At the r2SCAN+rVV10 level, the reaction H2O(g) → OH* + H* (dissociative adsorption; OH goes to the Ga atom and H to the As atom) at two bonded surface atoms (bare Ga and bare As) on clean GaAs(110) (1.35 nm² cell) shows a d(O–Ga) at the TS (bond formed) of 1.88 Å, a d(H–As) at the TS (bond formed) of 1.69 Å, a transition-state interatomic distance of the O–H bond broken in the reaction of 1.47 Å and a lower bound on the size of the imaginary frequency along the reaction coordinate at the TS of 751 1/cm.